Calculated properties

r2SCAN on r2SCAN+rVV10 geometries predicts that a surface Ga atom (bonded to 4 O, and to Cl of the adsorbate; 2.1 Å below the adsorbate-free surface's top heavy atom) beside intact adsorbed HfCl4 on bare amorphous InGaZnO4 (coverage 0.86 per nm²) (remark: one small patch, and a learned potential made the glass) has a Bader charge of Ga (ground state) of 1.92 e and a Bader charge of Ga (with the core hole, counting its charge) of 2.28 e.